First-principles data

crystal	symmetry	functional	energy of formation [eV/atom]
hafnium carbodiimide	Pbcn	r²SCAN	-0.63
ZrBrCl$_{4}$	P-1	optB86b-vdW	-1.66
Na$_{2}$InNpO$_{6}$	P2$_{1}$/c	r²SCAN	-2.28
LiSbSBr$_{2}$	Cmcm	r2SCAN+rVV10	-0.97
MgGa$_{2}$Te$_{4}$	P-42m	r2SCAN+rVV10	-0.55
lead fluorobromide	P-6m2	r²SCAN	-1.79
zirconium diarsenide	Pnma	r²SCAN	-0.96
Ba$_{2}$Sr$_{2}$Tl	I4/mmm	r²SCAN	-0.22
YHfTaO$_{6}$	P2$_{1}$/c	HSE	-3.45
ThNiCH	Pmmm	GGA-PBEsol	-0.32
BaZn$_{2}$Bi$_{2}$	I4/mmm	r²SCAN	-0.45
LiIr$_{2}$Sb	I4/mmm	r²SCAN	-0.27